Computed values

We ran r²SCAN+D3(BJ) on wurtzite mercury sulfide (#186) and found that its crystal density is 7.491 g/cm³, its average nearest-neighbor distance is 2.556 Å, its a-axis length is 4.178 Å, its cell length c is 6.822 Å and its shortest interatomic distance involving Hg is 2.556 Å. Measurements on HgS (trigonal, red, P3121) find a density of 8.1 g/cm³ (293 K).